Simulation summary

* BaYAuTeSe<sub>2</sub> (Cmcm): r2SCAN+rVV10 electron density-of-states effective mass 1.3 m₀, 300 K effective density of conduction-band states N<sub>C</sub> 3.9e+19 cm^-3, ΔE to next CB 0.03 eV, effective mass of holes 0.53 m₀, valence-band density-of-states effective mass 1.1 m₀, effective valence band density of states (300 K) 3e+19 cm^-3
* BaSr3Ti4O12 (I4mm): DFT-r2SCAN electron density-of-states effective mass 1.2 m₀, 300 K effective density of conduction-band states N<sub>C</sub> 3.2e+19 cm^-3, ΔE to next CB 0.14 eV, effective mass of holes 1.6 m₀, valence-band density-of-states effective mass 2.7 m₀, effective valence band density of states (300 K) 1.1e+20 cm^-3
* Sr<sub>2</sub>NiF<sub>6</sub> (P4<sub>2</sub>/mnm): r2SCAN+U electron density-of-states effective mass 13 m₀, 300 K effective density of conduction-band states N<sub>C</sub> 1.1e+21 cm^-3, spacing of the two lowest conduction bands in the spin channel of the CBM 0.00 eV, separation between the spin-up and spin-down conduction band minima 0.16 eV, effective mass of holes 42 m₀, valence-band density-of-states effective mass 17 m₀
* willemite (zinc silicate): DFT-r2SCAN electron density-of-states effective mass 0.39 m₀, 300 K effective density of conduction-band states N<sub>C</sub> 6.1e+18 cm^-3, ΔE to next CB 2.74 eV, effective mass of holes 5.0 m₀, valence-band density-of-states effective mass 4.0 m₀, effective valence band density of states (300 K) 2e+20 cm^-3
* Cs<sub>2</sub>AuHI<sub>6</sub> (I4/mmm): r2SCAN+rVV10 electron density-of-states effective mass 2.3 m₀, 300 K effective density of conduction-band states N<sub>C</sub> 8.9e+19 cm^-3, ΔE to next CB 2.77 eV, effective mass of holes 1.2 m₀, valence-band density-of-states effective mass 4.4 m₀, effective valence band density of states (300 K) 2.3e+20 cm^-3
* sodium yttrium uranium sulfide (Na3Y2US6) (C2/m): DFT-r2SCAN electron density-of-states effective mass 1.4 m₀, 300 K effective density of conduction-band states N<sub>C</sub> 4e+19 cm^-3, spacing of the two lowest conduction bands in the spin channel of the CBM 0.30 eV, effective mass of holes 17 m₀, valence-band density-of-states effective mass 15 m₀, effective valence band density of states (300 K) 1.5e+21 cm^-3
* Na3Cr2PuS6 (C2/m): DFT-r2SCAN electron density-of-states effective mass 1.2 m₀, 300 K effective density of conduction-band states N<sub>C</sub> 3.4e+19 cm^-3, spacing of the two lowest conduction bands in the spin channel of the CBM 0.16 eV, separation between the spin-up and spin-down conduction band minima 0.67 eV, effective mass of holes 3.9 m₀, valence-band density-of-states effective mass 3.1 m₀
* LaAl<sub>3</sub>Br<sub>12</sub> (P3<sub>1</sub>21): r2SCAN+rVV10 electron density-of-states effective mass 40 m₀, 300 K effective density of conduction-band states N<sub>C</sub> 6.3e+21 cm^-3, ΔE to next CB 0.00 eV, valence-band density-of-states effective mass 15 m₀, effective valence band density of states (300 K) 1.5e+21 cm^-3, E(VB) − E(VB−1) 0.00 eV
* Ag3UCl8 (C222): r2SCAN+U electron density-of-states effective mass 16 m₀, 300 K effective density of conduction-band states N<sub>C</sub> 1.6e+21 cm^-3, spacing of the two lowest conduction bands in the spin channel of the CBM 0.03 eV, effective mass of holes 3.4 m₀, valence-band density-of-states effective mass 6.2 m₀, effective valence band density of states (300 K) 3.9e+20 cm^-3
* Tl<sub>2</sub>ReBr<sub>6</sub> (Fm-3m): r2SCAN+rVV10 electron density-of-states effective mass 1.4 m₀, 300 K effective density of conduction-band states N<sub>C</sub> 3.9e+19 cm^-3, spacing of the two lowest conduction bands in the spin channel of the CBM 0.16 eV, effective mass of holes 2.2 m₀, valence-band density-of-states effective mass 3.3 m₀, effective valence band density of states (300 K) 1.5e+20 cm^-3
* InAl<sub>3</sub>Te<sub>4</sub> (P6<sub>3</sub>mc): r2SCAN+rVV10 electron density-of-states effective mass 1.4 m₀, 300 K effective density of conduction-band states N<sub>C</sub> 4e+19 cm^-3, ΔE to next CB 0.00 eV, effective mass of holes 0.40 m₀, valence-band density-of-states effective mass 0.74 m₀, effective valence band density of states (300 K) 1.6e+19 cm^-3
* Ag<sub>3</sub>PdCl<sub>7</sub> (Cm): r2SCAN+rVV10 electron density-of-states effective mass 1.1 m₀, 300 K effective density of conduction-band states N<sub>C</sub> 3e+19 cm^-3, ΔE to next CB 0.46 eV, effective mass of holes 6.9 m₀, valence-band density-of-states effective mass 14 m₀, effective valence band density of states (300 K) 1.3e+21 cm^-3
* Cs<sub>2</sub>MnVBr<sub>6</sub> (Fm-3m): r2SCAN+U+rVV10 electron density-of-states effective mass 0.89 m₀, 300 K effective density of conduction-band states N<sub>C</sub> 2.1e+19 cm^-3, spacing of the two lowest conduction bands in the spin channel of the CBM 1.17 eV, separation between the spin-up and spin-down conduction band minima 0.85 eV, effective mass of holes 4.0 m₀, valence-band density-of-states effective mass 9.0 m₀
* CrZrNbO<sub>6</sub> (P4<sub>2</sub>nm): r2SCAN+U electron density-of-states effective mass 1.4 m₀, 300 K effective density of conduction-band states N<sub>C</sub> 4.2e+19 cm^-3, spacing of the two lowest conduction bands in the spin channel of the CBM 0.31 eV, effective mass of holes 6.9 m₀, valence-band density-of-states effective mass 10 m₀, effective valence band density of states (300 K) 8.5e+20 cm^-3
* YMgO(BO<sub>3</sub>) (Pnma): DFT-r2SCAN electron density-of-states effective mass 0.62 m₀, 300 K effective density of conduction-band states N<sub>C</sub> 1.2e+19 cm^-3, ΔE to next CB 0.36 eV, effective mass of holes 2.8 m₀, valence-band density-of-states effective mass 2.7 m₀, effective valence band density of states (300 K) 1.1e+20 cm^-3
* Eu(OH)Cl (P6<sub>3</sub>mc): DFT-r2SCAN electron density-of-states effective mass 0.28 m₀, 300 K effective density of conduction-band states N<sub>C</sub> 3.6e+18 cm^-3, spacing of the two lowest conduction bands in the spin channel of the CBM 0.72 eV, separation between the spin-up and spin-down conduction band minima 0.28 eV, effective mass of holes 26 m₀, valence-band density-of-states effective mass 23 m₀
* NaPrFeH6 (P3m1): DFT-r2SCAN electron density-of-states effective mass 1.6 m₀, 300 K effective density of conduction-band states N<sub>C</sub> 5.1e+19 cm^-3, ΔE to next CB 1.22 eV, effective mass of holes 9.2 m₀, valence-band density-of-states effective mass 23 m₀, effective valence band density of states (300 K) 2.7e+21 cm^-3
* SrSiTeO<sub>6</sub> (P-31c): DFT-r2SCAN electron density-of-states effective mass 0.60 m₀, 300 K effective density of conduction-band states N<sub>C</sub> 1.2e+19 cm^-3, ΔE to next CB 0.31 eV, effective mass of holes 8.0 m₀, valence-band density-of-states effective mass 20 m₀, effective valence band density of states (300 K) 2.2e+21 cm^-3
* Li<sub>2</sub>PaSe<sub>3</sub> (Immm): r2SCAN+rVV10 electron density-of-states effective mass 5.1 m₀, 300 K effective density of conduction-band states N<sub>C</sub> 2.9e+20 cm^-3, spacing of the two lowest conduction bands in the spin channel of the CBM 0.10 eV, valence-band density-of-states effective mass 28 m₀, effective valence band density of states (300 K) 3.6e+21 cm^-3, VB1–VB2 splitting in the spin channel of the VBM 1.51 eV
* Rb<sub>2</sub>KLuI<sub>6</sub> (Fm-3m): r2SCAN+rVV10 electron density-of-states effective mass 4.8 m₀, 300 K effective density of conduction-band states N<sub>C</sub> 2.7e+20 cm^-3, ΔE to next CB 0.00 eV, effective mass of holes 1.5 m₀, valence-band density-of-states effective mass 6.1 m₀, effective valence band density of states (300 K) 3.8e+20 cm^-3
* RbBaGaF<sub>6</sub> (P-31c): DFT-r2SCAN electron density-of-states effective mass 0.53 m₀, 300 K effective density of conduction-band states N<sub>C</sub> 9.6e+18 cm^-3, ΔE to next CB 1.66 eV, effective mass of holes 6.8 m₀, valence-band density-of-states effective mass 14 m₀, effective valence band density of states (300 K) 1.4e+21 cm^-3
* CaGeSe<sub>2</sub> (Pmn2<sub>1</sub>): r2SCAN+rVV10 electron density-of-states effective mass 1.9 m₀, 300 K effective density of conduction-band states N<sub>C</sub> 6.6e+19 cm^-3, ΔE to next CB 0.00 eV, effective mass of holes 0.41 m₀, valence-band density-of-states effective mass 1.6 m₀, effective valence band density of states (300 K) 5e+19 cm^-3
* Cs<sub>4</sub>CeY<sub>3</sub>S<sub>8</sub> (R-3m): r2SCAN+rVV10 electron density-of-states effective mass 0.74 m₀, 300 K effective density of conduction-band states N<sub>C</sub> 1.6e+19 cm^-3, spacing of the two lowest conduction bands in the spin channel of the CBM 0.00 eV, separation between the spin-up and spin-down conduction band minima 0.04 eV, valence-band density-of-states effective mass 15 m₀, effective valence band density of states (300 K) 1.5e+21 cm^-3
* C<sub>8</sub>H<sub>18</sub>BrLiN<sub>2</sub>O<sub>4</sub> (Fdd2): r2SCAN+rVV10 electron density-of-states effective mass 4.7 m₀, 300 K effective density of conduction-band states N<sub>C</sub> 2.5e+20 cm^-3, ΔE to next CB 0.13 eV, valence-band density-of-states effective mass 25 m₀, effective valence band density of states (300 K) 3.1e+21 cm^-3, E(VB) − E(VB−1) 0.00 eV